DFT results

formula	symmetry	method	Ti a-axis RMS displacement at 298 K [Å]	RMS atomic displacement (Ti, b axis, 298 K) [Å]	Ti c-axis RMS displacement at 298 K [Å]	W a-axis RMS displacement at 298 K [Å]	RMS atomic displacement (W, b axis, 298 K) [Å]	W c-axis RMS displacement at 298 K [Å]
orthorhombic WTi	#38	r²SCAN	0.072	0.071	0.073	0.059	0.059	0.061